Calculated properties

Mo5Cr3 in Cmmm; r²SCAN; magnetisation 0.081 T; spin polarisation at Fermi level -10 %
GaZnSr₂ in P4/mmm; r²SCAN; unscreened plasma energy of free electrons 4.65 eV; least unscreened plasma energy over polarisations 4.00 eV; lowest plasmon 10.34 eV; plasmonic quality −ε1/ε2 at 633 nm 0.53; sunlight absorbed by an opaque piece 32 %; daylight through a 10 nm film 34 %
Pd₃Fe in Imm2; r²SCAN; elastic constant (C11) 230 GPa; elastic constant (C12) 135 GPa; elastic constant (C13) 147 GPa; elastic constant (C22) 287 GPa; elastic constant (C23) 121 GPa; elastic constant (C33) 260 GPa
FeSi-type ZrSb; r²SCAN; plasma frequency 3.74 eV; rms Fermi velocity 5.23 ×10⁵ m/s; resistivity times mean free path 19.4 ×10⁻¹⁶ Ω m²
Pd3Au12In in P4/mmm; r²SCAN; resistivity times mean free path along worst axis 15.2 ×10⁻¹⁶ Ω m²
calcium lanthanum sulfide (CaLa₂S₄) in Pnma; r²SCAN+rVV10; hole mass (along c) 0.53 m_e; hole mass (along b) 4.2 m_e; hole mass (along a) 4.4 m_e
Ti3NbB4 in Amm2; r²SCAN; permittivity at 633 nm (ε1) 5.4; permittivity at 633 nm (ε2) 19
MnNa₆Cl₈ in Fm3̄m; r²SCAN+U; bulk over shear modulus 1.61; longitudinal sound speed 4.37 km/s; transverse sound speed 2.54 km/s; mean sound speed 2.82 km/s; Debye temperature 295 K; minimum lattice thermal conductivity 0.65 W/(m K)
Rh4BeSi2 in P4/mmm; r²SCAN; interband ε2 (0.5 eV) 20; interband ε2 (0.75 eV) 14; interband ε2 (1 eV) 15; interband ε2 (1.25 eV) 14; interband ε2 (1.5 eV) 13; interband ε2 (2 eV) 14
PaPt5 in F-43m; r²SCAN; reflectance (450 nm) 63 %; reflectance (550 nm) 62 %; reflectance (633 nm) 66 %; reflectance (650 nm) 66 %
NiPd3Ga4 in R3; r²SCAN; formation energy -0.6 eV per atom
RhNi₄La₂Ge₃ in P4̄m2; r²SCAN; absorption of a small sphere in water (400 to 700 nm) 19 μm²/μm³; absorption of a small sphere in water (700 to 1350 nm) 6.0 μm²/μm³
ZrU₃C₄ in P2/c; r²SCAN; net magnetic moment 0.0 μB per atom
SnPt₆Sc in P4/mmm; r²SCAN; wavelength (dip in reflectance) 580 nm; reflectance (dip in reflectance) 55 %
Hg₂Ba in P6/mmm; r²SCAN; plasma frequency 4.15 eV; rms Fermi velocity 4.94 ×10⁵ m/s; resistivity times mean free path 16.8 ×10⁻¹⁶ Ω m²; lowest plasma frequency 3.95 eV; highest plasma frequency 4.25 eV; resistivity times mean free path along best axis 16.2 ×10⁻¹⁶ Ω m²
aluminium vanadate (AlVO₄) in C222₁; r²SCAN; electrons per atom (filled shells, Al 3p) 0.6; band centre from the valence band top (filled shells, Al 3p) -3.08 eV; electrons per atom (filled shells, V 3d) 2.9; band centre from the valence band top (filled shells, V 3d) -3.25 eV; electrons per atom (filled shells, O 2p) 4.9; band centre from the valence band top (filled shells, O 2p) -2.10 eV
Ba2Pt in Fm-3m; r²SCAN; nearest neighbours (Ba–Pt) 3.32 Å
Er₂SmCs₃Se₆ in C2/m; HSE (remark: 4f levels left out); calculated least direct gap 3.03 eV
ordered W₀.₂₅Mo₀.₇₅ in P4/mmm; r²SCAN; plasma frequency 7.41 eV; rms Fermi velocity 7.99 ×10⁵ m/s; resistivity times mean free path 7.62 ×10⁻¹⁶ Ω m²; lowest plasma frequency 7.29 eV; highest plasma frequency 7.47 eV; resistivity times mean free path along best axis 7.59 ×10⁻¹⁶ Ω m²
platinum (Pt) in P6₃/mmc; r²SCAN; formation energy 0.0 eV per atom
ordered ScMg₀.₅Zn₂.₅ in Amm2; r²SCAN; mean Bader charge (Sc) 1.44 e; mean Bader charge (Mg) 1.47 e; mean Bader charge (Zn) -0.87 e
Mo₂NbTi₆ in P3̄m1; r²SCAN; field gradient Vzz (Nb) 15.4 ×10²¹ V/m²; field gradient's asymmetry (Nb) 0.00; quadrupole coupling size (Nb) 119 MHz; highest NQR line (Nb) 19.8 MHz; field gradient Vzz (Mo) 18.7 ×10²¹ V/m²; field gradient's asymmetry (Mo) 0.00
BePbSiO₄ in Cm; r²SCAN; distance to the next valence band 0.60 eV
AlAu₈Cu₂ in C2/m; r²SCAN; elastic constant (C46) 12.8 GPa